First-principles data

MoSn2O6 in P42/mnm / HSE06 hybrid DFT / maximum local spin moment: 1.281 Bohr magnetons
zircon-type LuVO4 in I41/amd, W substituting for Lu, 25% W / r2SCAN meta-GGA (remark: doubtful: differences from other cells or methods may come from unequal k-meshes, smearings or other settings) / maximum local spin moment: 1.343 Bohr magnetons
monoclinic Cd6Cs6SCl11Br6 in C2/m, no. 12 / DFT (PBEsol) / maximum local spin moment: 0.613 Bohr magnetons
tetragonal Ru3VSi2 in P4/mmm, no. 123, (110) surface, t_film = 8.2 Å / rMS-RPBEl (remark: doubtful) / maximum local spin moment: 0.491 Bohr magnetons